Simulation summary

amorphous Ni55Zr26N10W9 by r²SCAN (remark: a learned potential made the glass; this method failed its lab check) → κ_total(600 K) 8.28 W/m·K
melt-quenched amorphous W59Mo33Ta8 by r²SCAN (remark: a learned potential made the glass; some cells are partly ordered; this method failed its lab check) → κ_total(100 K) 2.42 W/m·K, κ_total(150 K) 3.45 W/m·K, κ_total(200 K) 4.46 W/m·K, κ_total(250 K) 5.46 W/m·K, κ_total(400 K) 8.47 W/m·K, κ_total(500 K) 10.5 W/m·K
amorphous Ti75Al25 by r²SCAN (remark: a learned potential made the glass; some cells are partly ordered; this method failed its lab check) → κ_total(100 K) 1.76 W/m·K, κ_total(150 K) 2.48 W/m·K, κ_total(200 K) 3.12 W/m·K, κ_total(250 K) 3.73 W/m·K, κ_total(400 K) 5.55 W/m·K, κ_total(500 K) 6.81 W/m·K
amorphous Zr67Cu33 by r²SCAN (remark: a learned potential made the glass; this method failed its lab check) → κ_total(100 K) 2.03 W/m·K, κ_total(150 K) 2.86 W/m·K, κ_total(200 K) 3.65 W/m·K, κ_total(250 K) 4.44 W/m·K, κ_total(400 K) 6.80 W/m·K, κ_total(500 K) 8.38 W/m·K
melt-quenched amorphous Mo52W33B15 by r²SCAN (remark: a learned potential made the glass; this method failed its lab check) → κ_total(100 K) 2.28 W/m·K, κ_total(150 K) 3.28 W/m·K, κ_total(200 K) 4.24 W/m·K, κ_total(250 K) 5.19 W/m·K, κ_total(400 K) 8.00 W/m·K, κ_total(500 K) 9.91 W/m·K
amorphous Zr53Hf34P13 by r²SCAN (remark: a learned potential made the glass; some cells are partly ordered; this method failed its lab check) → κ_total(100 K) 1.75 W/m·K, κ_total(150 K) 2.47 W/m·K, κ_total(200 K) 3.18 W/m·K, κ_total(250 K) 3.88 W/m·K, κ_total(400 K) 6.01 W/m·K, κ_total(500 K) 7.45 W/m·K
melt-quenched amorphous Ca59Zr20Mg16P5 by r²SCAN (remark: a learned potential made the glass; the alloy has partly unmixed; this method failed its lab check) → κ_total(100 K) 2.03 W/m·K, κ_total(150 K) 2.91 W/m·K, κ_total(200 K) 3.78 W/m·K, κ_total(250 K) 4.64 W/m·K, κ_total(400 K) 7.24 W/m·K, κ_total(500 K) 8.97 W/m·K
melt-quenched amorphous Ni61Ta29Si10 by r²SCAN (remark: a learned potential made the glass; this method failed its lab check) → κ_total(600 K) 8.92 W/m·K
amorphous Zr51B20Si15P14 by r²SCAN (remark: a learned potential made the glass; this method failed its lab check) → κ_total(100 K) 1.44 W/m·K, κ_total(150 K) 2.04 W/m·K, κ_total(200 K) 2.62 W/m·K, κ_total(250 K) 3.18 W/m·K, κ_total(400 K) 4.86 W/m·K, κ_total(500 K) 5.99 W/m·K
melt-quenched amorphous W52Zr48 by r²SCAN (remark: a learned potential made the glass; this method failed its lab check) → κ_total(600 K) 10.5 W/m·K
melt-quenched amorphous Nb40Ni60 by r²SCAN (remark: a learned potential made the glass; this method failed its lab check) → κ_total(600 K) 11.3 W/m·K
amorphous Pd81Si14Cu5 by r²SCAN (remark: a learned potential made the glass; this method failed its lab check) → κ_total(600 K) 17.5 W/m·K
melt-quenched amorphous W45Al25Hf15Si15 by r²SCAN (remark: a learned potential made the glass; some cells are partly ordered; this method failed its lab check) → κ_total(100 K) 1.54 W/m·K, κ_total(150 K) 2.18 W/m·K, κ_total(200 K) 2.79 W/m·K, κ_total(250 K) 3.39 W/m·K, κ_total(400 K) 5.20 W/m·K, κ_total(500 K) 6.42 W/m·K
melt-quenched amorphous Ni20W80 by r²SCAN (remark: a learned potential made the glass; some cells are partly ordered; this method failed its lab check) → κ_total(600 K) 11.4 W/m·K
amorphous W56N39Mo5 by r²SCAN (remark: a learned potential made the glass; this method failed its lab check) → κ_total(600 K) 6.67 W/m·K
melt-quenched amorphous Mo72Ti16Nb12 by r²SCAN (remark: a learned potential made the glass; some cells are partly ordered; this method failed its lab check) → κ_total(100 K) 2.80 W/m·K, κ_total(150 K) 4.00 W/m·K, κ_total(200 K) 5.15 W/m·K, κ_total(250 K) 6.29 W/m·K, κ_total(400 K) 9.72 W/m·K, κ_total(500 K) 12.1 W/m·K
melt-quenched amorphous Zr65Cu35 by r²SCAN (remark: a learned potential made the glass; this method failed its lab check) → κ_total(100 K) 2.07 W/m·K, κ_total(150 K) 2.91 W/m·K, κ_total(200 K) 3.71 W/m·K, κ_total(250 K) 4.50 W/m·K, κ_total(400 K) 6.86 W/m·K, κ_total(500 K) 8.46 W/m·K
melt-quenched amorphous Ni56Si23Mo21 by r²SCAN (remark: a learned potential made the glass; this method failed its lab check) → κ_total(600 K) 10.3 W/m·K
melt-quenched amorphous Ni51Ta24Zr14P11 by r²SCAN (remark: a learned potential made the glass; this method failed its lab check) → κ_total(600 K) 8.39 W/m·K
amorphous Zr51Al28Si21 by r²SCAN (remark: a learned potential made the glass; this method failed its lab check) → κ_total(600 K) 7.48 W/m·K
glassy Mo57N24Zn19 by r²SCAN (remark: a learned potential made the glass; this method failed its lab check) → κ_total(600 K) 8.34 W/m·K
melt-quenched amorphous W64Ni36 by r²SCAN (remark: a learned potential made the glass; some cells are partly ordered; this method failed its lab check) → κ_total(100 K) 2.22 W/m·K, κ_total(150 K) 3.17 W/m·K, κ_total(200 K) 4.08 W/m·K, κ_total(250 K) 4.98 W/m·K, κ_total(400 K) 7.67 W/m·K, κ_total(500 K) 9.48 W/m·K
amorphous Ni57Zr35Si8 by r²SCAN (remark: a learned potential made the glass; this method failed its lab check) → κ_total(600 K) 8.82 W/m·K
melt-quenched amorphous Ni50B35Ta15 by r²SCAN (remark: a learned potential made the glass; this method failed its lab check) → κ_total(600 K) 8.79 W/m·K
amorphous Ca55Mg45 by r²SCAN (remark: a learned potential made the glass; this method failed its lab check) → κ_total(100 K) 4.12 W/m·K, κ_total(150 K) 6.02 W/m·K, κ_total(200 K) 7.90 W/m·K, κ_total(250 K) 9.76 W/m·K, κ_total(400 K) 15.3 W/m·K, κ_total(500 K) 18.9 W/m·K
amorphous W50B37Si8Ta5 by r²SCAN (remark: a learned potential made the glass; this method failed its lab check) → κ_total(100 K) 1.77 W/m·K, κ_total(150 K) 2.51 W/m·K, κ_total(200 K) 3.23 W/m·K, κ_total(250 K) 3.94 W/m·K, κ_total(400 K) 6.02 W/m·K, κ_total(500 K) 7.40 W/m·K
amorphous W53Zr28Al14Cu5 by r²SCAN (remark: a learned potential made the glass; this method failed its lab check) → κ_total(100 K) 1.84 W/m·K, κ_total(150 K) 2.62 W/m·K, κ_total(200 K) 3.38 W/m·K, κ_total(250 K) 4.12 W/m·K, κ_total(400 K) 6.37 W/m·K, κ_total(500 K) 7.89 W/m·K
melt-quenched amorphous Ni63Ir28P9 by r²SCAN (remark: a learned potential made the glass; some cells are partly ordered; this method failed its lab check) → κ_total(600 K) 15.5 W/m·K
glassy Zr50N31Al19 by r²SCAN (remark: a learned potential made the glass; this method failed its lab check) → κ_total(100 K) 1.25 W/m·K, κ_total(150 K) 1.75 W/m·K, κ_total(200 K) 2.21 W/m·K, κ_total(250 K) 2.65 W/m·K, κ_total(400 K) 3.97 W/m·K, κ_total(500 K) 4.89 W/m·K
melt-quenched amorphous Zr45Si29Ti20Mo6 by r²SCAN (remark: a learned potential made the glass; this method failed its lab check) → κ_total(100 K) 1.64 W/m·K, κ_total(150 K) 2.32 W/m·K, κ_total(200 K) 2.97 W/m·K, κ_total(250 K) 3.60 W/m·K, κ_total(400 K) 5.51 W/m·K, κ_total(500 K) 6.80 W/m·K
melt-quenched amorphous Ti65P18Al17 by r²SCAN (remark: a learned potential made the glass; this method failed its lab check) → κ_total(600 K) 8.02 W/m·K
amorphous Ca60Al20Ga20 by r²SCAN (remark: a learned potential made the glass; this method failed its lab check) → κ_total(600 K) 5.90 W/m·K